First-principles data

the reaction Ru(cymene)(tmm)* → Ru(cyclo[C(C(CH3)2)CHCHC(CH3)CHCH])(tmm)* + H* on Ru(0001), cymene: p-cymene, tmm: trimethylenemethane | RPBE//rev-vdW-DF2 (remark: this method puts whole depositions too far uphill) | ΔE_rxn (species adsorbed separately): -2.24 eV
gaseous bis(cyclopentadienyl)iron (FeCp2), C atom (bonded to H, 2 C and Fe; one of 10 alike), isolated molecule | PBEsol ΔSCF on r²SCAN+rVV10 geometries | C 1s ionization potential (IP, relative to vacuum, aligned to one experimental line): 290.19 eV | ΔEB(C 1s) relative to C bound to 4 H in CH4(g): -0.65 eV
amorphous In-Ga-Zn oxide (In:Ga:Zn = 4:2:3), In atom (bonded to 5 O; to 6 O without the defect; 2.60 Å from the defect) at an O vacancy (charge +2; the missing O was bonded to 2 In and 2 Ga; nearest metals Ga at 2.3 Å, In at 2.3 Å, Ga at 2.6 Å, In at 2.6 Å and In at 3.4 Å) | r²SCAN (remark: such values missed their lab check, which had only other elements; a learned potential made the glass; the sign means little, as η is near 1) | ¹¹⁵In C_Q: -302 MHz | ηQ: 0.97
an isolated pair of neutral Ni and Kr atoms, lowest electronic state found, relative to the separate atoms | scalar-relativistic LDA (remark: not checked against measurements) | energy relative to the separated atoms at R = 0.6 Å: 897.1 eV | energy relative to the separated atoms at R = 0.7 Å: 523.7 eV | energy relative to the separated atoms at R = 0.8 Å: 295.2 eV | energy relative to the separated atoms at R = 0.9 Å: 170.0 eV | energy relative to the separated atoms at R = 1 Å: 101.4 eV | energy relative to the separated atoms at R = 1.1 Å: 61.99 eV
an isolated pair of neutral Al and Ba atoms, lowest electronic state found, relative to the separate atoms | scalar-relativistic Hartree-Fock (remark: not checked against measurements) | energy relative to the separated atoms at R = 0.6 Å: 801.9 eV | energy relative to the separated atoms at R = 0.7 Å: 491.0 eV | energy relative to the separated atoms at R = 0.8 Å: 308.8 eV | energy relative to the separated atoms at R = 0.9 Å: 204.7 eV | energy relative to the separated atoms at R = 1 Å: 142.9 eV | energy relative to the separated atoms at R = 1.1 Å: 103.3 eV
(0001) facet of LaF3, top La atom (originally bonded to 9 F) carrying 3 OCH3 (the surface has 3 F fewer), lateral cell area of 1.33 nm² | r²SCAN+rVV10 | Bader charge of the La atom: 2.35 e | total Bader charge on the ligands: -2.18 e | La atom outward displacement: 0.01 Å | shortest bond length between the La atom and the surface: 2.43 Å | number of surface bonds retained by the La atom: 6
Si0.5Ge0.5(100)-(2×1), with one H on each dimer atom, N atom (bonded to 3 C; one of 2 alike) of intact adsorbed 1,3-dimethylimidazol-2-ylidene, coverage 0.82 per nm² | PBEsol ΔSCF on r²SCAN+rVV10 geometries (remark: one random arrangement of the alloy; at best metastable, as a reacted form is lower; a bond of the surface opens; less sure, as electrons probably drifted into a level that the hole pulls down) | N 1s BE (vs. E_vac of the adsorbate-free surface, one-point calibration to experiment): 406.53 eV
Pca2₁ ZrO2 with 6.25% Cd on cation sites, compensated by vacancies on 3.12% of O sites, no applied stress, one SQS realization with cell contents Zr30Cd2O62 | r²SCAN (remark: not checked against measurements) | calculated band gap (counting any defect levels): 3.59 eV
RuO4 adsorbed on OH-terminated amorphous Al2O3 (7.2 OH nm⁻²), molecular adsorbate, areal density 0.90 nm⁻² | HSE06-D3//r²SCAN+rVV10 (remark: not checked against measurements; one small patch, and a learned potential made the glass; the surface is metastable, as it has a lower form) | adsorption energy E_ads (negative = exothermic): -0.86 eV
the reaction SiClOH* → OH* + SiCl* on Si-terminated tetragonal WSi2(112) | optB88-vdW//rev-vdW-DF2 (remark: not checked against measurements) | ΔE_rxn (species adsorbed separately): -0.16 eV
AlN(10-10) passivated with one NH2 group on every outermost Al and one H atom on every outermost N, band of the Al-N stretch of NH2 bonded to Al and Hf (one mode per cell) at the reacting site after the step N-H* + Hf(NEtMe)4 → N-Hf(NEtMe)3* + HNEtMe, lateral cell size 0.9 nm² | rev-vdW-DF2 (remark: the product may have lower forms) | mean bond distance of the stretching bonds: 1.889 Å
fluorinated anatase TiO2 (101) slab with 10.3 F atoms per square nanometre, reaction Ti(hfac)* + F* + Hhfac(g) → Ti(hfac)2* + HF(g) at a top Ti atom (originally bonded to 4 O and 2 F), lateral cell area of 1.16 nm² | r²SCAN+rVV10 (remark: not checked against measurements; a state may be metastable; crowded by its periodic images) | reaction energy of the ligand's uptake: 0.97 eV
bare Pt(111) slab, one impact of a neutral 6.8 eV Xe atom, 45° off normal, 0 K slab, initial line of flight 0.94 and 1.90 Å from two Pt atoms of the top layer, depth z positive into the slab from the outermost host atom | r²SCAN molecular dynamics (remark: one trajectory, not a mean) | instantaneous slab kinetic energy (t = 1.3 fs): 0.00 eV | instantaneous slab kinetic energy (t = 24 fs): 0.00 eV | instantaneous slab kinetic energy (t = 44.4 fs): 0.00 eV | instantaneous slab kinetic energy (t = 64.8 fs): 0.00 eV | instantaneous slab kinetic energy (t = 85.7 fs): 0.02 eV | instantaneous slab kinetic energy (t = 103.9 fs): 0.26 eV
silicon (111) surface, fully hydrogen-terminated with one H per top Si atom, after adsorbing 3.5 HF per nm², lateral cell area of 1.15 nm² | RPBE//r²SCAN+rVV10 (remark: a rebuilt layer, which a real surface needn't reach; r2SCAN+rVV10 missed its lab check on level shifts) | shift of the vacuum level from the unmodified surface, relative to the potential deep in the slab: 0.47 eV
Ni5Sb2 (space group C2/m, no. 12), r2SCAN-optimized geometry with lattice parameters b < c < a | GGA-PBEsol | ρ0λ from the directionally averaged conductivity in the constant-mean-free-path approximation: 10.1 ×10⁻¹⁶ Ω m²
low-density non-crystalline InGaZnO4 (mass density 5.24 g/cm³), O atom (bonded to 2 In and 2 Zn; 3.62 Å from the defect) at an O vacancy (charge +2; the missing O was bonded to 1 In, 1 Ga and 1 Zn; nearest metals In at 2.3 Å, Zn at 2.4 Å, Ga at 2.8 Å, In at 3.1 Å and Ga at 3.4 Å) | r²SCAN (remark: such values missed their lab check; a learned potential made the glass) | ¹⁷O QCC (C_Q): 4.06 MHz | ηQ: 0.48
SiO2 (amorphous, free surface OH: 1.4 nm⁻²), etch step (*O)3SiF + HF(g) → (*O)2SiF2 + *OH (HF breaking the Si-O back bond, with a neighbouring group of the surface as the proton's relay), attack on the 1.63 Å bond of the Si with pre-reaction bonds to F (1.58 Å) and O (1.63, 1.63, 1.65 Å), in a cell of 1.45 nm² | r²SCAN+rVV10 (remark: one patch of a glass that a learned potential made; one site of one small amorphous model; other bonds change too; the product has a lower form; the surface is metastable, as it has a lower form) | change Δp in the outward component of the cell's electric dipole moment from the starting surface to the final state with products adsorbed: 0.02 e Å
organosilicate glass (SiCOH) with 25% of its bridges as Si-CH2-Si (Si32C16O48H32 model), reaction Si-O + H2O → Si-OH + H-O of one molecule with one Si-O bond, in the cleavage product of an individual 1.63 Å Si–O bond chosen for a low-lying transition state, target Si bearing 4 O, departing O shared by 2 Si, bridging angle 134° | r²SCAN+rVV10 (remark: the glass is a bond-switching model) | distance of the departing oxygen atom from the attacked silicon atom: 3.74 Å | Si–O distance (attacked atom to the molecule's O): 1.64 Å | internuclear distance r from the transferred H to the O of the attacking molecule: 1.60 Å | distance between the leaving O and the transferred H: 0.98 Å
4H-silicon carbide, H–P defect pair (H_i–P_Si), polytype: 4H, defect charge: +1, total spin: 1/2, Si site: hexagonal, approx. defect point group: C3v | HSE (remark: this charge is never the stable one) | total spin-up minus spin-down population of the C atoms: 0.34 electrons | total spin-up minus spin-down population of the H atoms: 0.04 electrons | total spin-up minus spin-down population of the P atoms: 0.41 electrons | total spin-up minus spin-down population of the Si atoms: 0.21 electrons
F⁻-induced Ge–H bond scission in the SiGe model cluster Ge(SiH3)F2–H in water, explicit solvation by 3 further H2O, 1 mol dm⁻³ etchant, associative mechanism as an alternative to the lowest route found | ωB97M-V/SMD//B3LYP-D4 (remark: this method missed its lab check; rough, as a constrained structure stands in for a saddle; ωB97M-V's barriers for Ge and SiGe are far above those from measured etch rates) | Gibbs energy of activation at 25 °C taken as the largest increase from the reactants or any preceding minimum: 142.2 kJ mol⁻¹
gas-phase reaction TeI2 + H2O → TeI(OH) + HI | transition-state theory on PBE0-D3(BJ) (remark: not checked against measurements; the barrier from the reactants' complex may be much higher) | log10(k_obs/s⁻¹) under pseudo-first-order conditions, 100 Pa co-reactant, 200 °C: -12.4 | log10(k_obs/s⁻¹) under pseudo-first-order conditions, 100 Pa co-reactant, 300 °C: -9.8 | log10(k_obs/s⁻¹) under pseudo-first-order conditions, 100 Pa co-reactant, 400 °C: -8.0
isolated neutral Ne–Kr atom pair, spin treatment: unrestricted, state: lowest found | scalar-relativistic MP2 (remark: unlike r2SCAN's) | number of excess majority-spin electrons at a distance of 0.3 Å: 0.00
cubic indium arsenide (space group F-43m, no. 216), substitutional Sr impurity at the In site (Sr_In) | r²SCAN+rVV10 | number of unpaired electrons in the 0 charge state: 1 | number of unpaired electrons in the -1 charge state: 0.0 | on-site magnetic moment of Sr in the 0 charge state, integrated over the PAW sphere: 0.04 μ_B
one gold atom on an unsupported 1H-TaS2 monolayer with a pair of sulfur vacancies stacked directly above one another in the two faces | rev-vdW-DF2 (remark: the same calculation in r2SCAN+rVV10 missed its lab check) | E_sheet + E_free atom − E_sheet+atom at the most stable site: 4.06 eV | energy at the penetration transition state, referenced to the free atom: -2.93 eV | formation energy at the most stable site, referenced to bulk Au: -0.69 eV | energy relative to bulk Au at the transition state for passing through: 0.44 eV | energy at the most stable site relative to an adatom on the pristine sheet: -2.29 eV | energy difference between the penetration transition state and an adatom on the pristine sheet, positive if the transition state is higher: -1.16 eV
the gas-phase dissociative ionization e⁻ + Ir(hfac) → Ir + hfac⁺ (rearranged) + 2 e⁻, hfac: hexafluoroacetylacetonato | B2GP-PLYP-D3(BJ)//ωB97X-D3(BJ) (remark: not checked against measurements; includes a large, rough spin-orbit shift) | reaction threshold energy from thermochemistry at 0 K: 13.70 eV
germanium (Ge) (space group Fd-3m, no. 227), shear plane (110), shear direction [1-10], remaining stresses zero | GGA-PBEsol | Cauchy shear stress at 1.4% shear strain: 0.50 GPa | Cauchy shear stress at 3.5% shear strain: 1.24 GPa | Cauchy shear stress at 7% shear strain: 2.42 GPa | Cauchy shear stress at 10.5% shear strain: 3.46 GPa | Cauchy shear stress at 14% shear strain: 4.27 GPa | Cauchy shear stress at 17.5% shear strain: 4.86 GPa
N_O in amorphous Ga-Zn oxide (Ga:Zn = 2:1), O site, first coordination shell in the undefected structure: 2 Ga (1.82, 1.84 Å) + 1 Zn (1.95 Å) | r²SCAN (remark: a learned potential made the glass; not checked against measurements, and a related check on crystals missed; a single hole may be bound too weakly; one site in one model) | effective correlation energy U: 0.70 eV
amorphous In-Ga-Zn oxide (In:Ga:Zn = 1:4:1), O atom (neighbours Ga at 1.94 Å (which has 5 O), Ga at 2.00 Å (4 O), Zn at 2.02 Å (5 O), Zn at 2.06 Å (5 O); 2.85 Å from the defect) at an O vacancy (charge +1; the missing O was bonded to 3 Ga; nearest metals Ga at 1.8 Å, Ga at 2.0 Å, Ga at 2.2 Å, Ga at 3.1 Å and Zn at 3.1 Å) | LAK on r²SCAN geometries (remark: not checked against measurements; a learned potential made the glass; it may ionize in a larger cell; this form is never the stable one in HSE06) | isotropic hyperfine interaction constant of the ¹⁷O nucleus: -111 MHz | ¹⁷O hyperfine tensor eigenvalue closest to zero: -103 MHz | ¹⁷O hyperfine coupling Ayy (intermediate-magnitude principal value): -103 MHz | principal ¹⁷O HFCC (largest in magnitude): -127 MHz
amorphous 2:1:1 indium-gallium-zinc oxide, O atom (bonded to 3 In and 1 Ga; 2.75 Å from the defect) at interstitial H (charge -1; as H on metal; nearest metals Zn at 1.5 Å, Ga at 2.1 Å, In at 2.6 Å, In at 3.2 Å and Ga at 3.5 Å) | HSE06 on r²SCAN geometries (remark: such values missed their lab check; a learned potential made the glass; usually not the lowest form at this charge; the sign means little, as η is near 1) | ¹⁷O QCC (C_Q): -2.73 MHz
amorphous indium zinc oxide with an atomic In:Zn ratio of 1:5, In atom (neighbours O at 2.06, 2.19, 2.21 and 2.28 Å; nearest metal Zn at 2.79 Å; 1.96 Å from the defect) with the most spin in its sphere at an O vacancy (charge +1; the missing O was bonded to 2 In and 2 Zn; nearest metals In at 2.0 Å, Zn at 2.1 Å, In at 2.5 Å, Zn at 2.6 Å and Zn at 3.4 Å) | HSE06 on r²SCAN geometries (remark: not checked against measurements; a learned potential made the glass; it may ionize in a larger cell; this method's Ga and In couplings were 30 to 70% too small in two measured radicals; the isotropic part lacks core polarization; this form is never the stable one in HSE06) | isotropic ¹¹⁵In HFCC: 4145 MHz | principal value of A(¹¹⁵In) with the smallest magnitude: 4063 MHz | A_mid(¹¹⁵In) (hyperfine principal value of intermediate magnitude): 4068 MHz | principal ¹¹⁵In hyperfine coupling constant of greatest magnitude: 4305 MHz
amorphous 2:1:2 indium-gallium-zinc oxide, Zn atom (bonded to 5 O; to 4 O without the defect; 2.51 Å from the defect) at interstitial H (charge +1; as a hydroxyl; nearest metals Zn at 2.5 Å, Zn at 2.5 Å, Zn at 2.5 Å, In at 2.6 Å and In at 2.7 Å) | LAK on r²SCAN geometries (remark: such values missed their lab check; a learned potential made the glass; the structure isn't a minimum in HSE06) | ⁶⁷Zn NQCC (C_Q): 9.6 MHz
aqueous oxidation of the Si-Si bond of SiH2(OH)-SiH2CH3 (a cluster model of carbon-doped silicon) by peracetic acid, stepwise oxidation mechanism, 3 additional explicit waters, etchant concentration 1 mol/L | PBE0-D3(BJ)/SMD//B3LYP-D4 (remark: this method missed its lab check; in ωB97M-V/SMD it lies below a neighboring minimum, so is no barrier from that side) | free energy of TS1 with respect to the isolated reactants at 25 °C (Si–O formation with 2 H transfers): 66.5 kJ mol⁻¹ | Gibbs energy ΔG at 25 °C of transition state 2 (2 hydrogen transfers) referenced to infinitely separated reactants: 66.0 kJ mol⁻¹